{"compound": "Al1 Ce1 Si1", "space_group": "I4₁md", "method": "GGA-PBEsol", "volume [Å³/atom]": 21}